## BeHg2ZnTe4 [R3m], +2.4% biaxial strain in the (10-10) plane
r2SCAN results
remark: without LO-TO splitting
highest phonon wavenumber at q = 0 (without LO–TO splitting): 440 1/cm

## wurtzite gallium nitride [P6₃mc, no. 186], -2.4% uniaxial strain along [1-100]
r2SCAN results
unit cell dimension a: 3.139 Å
lattice parameter c: 5.211 Å
D_calc: 6.155 g/cc
average distance from each atom to its closest neighbor: 1.934 Å
shortest Ga–X distance (X in the first shell): 1.934 Å
distance from Ga to its farthest first-shell neighbor: 1.954 Å
expt.: unstrained GaN (hexagonal, P63mc): density 6.07 g/cm³; unstrained GaN (wurtzite, P63mc): a = 3.19, c = 5.189 Å (298 K)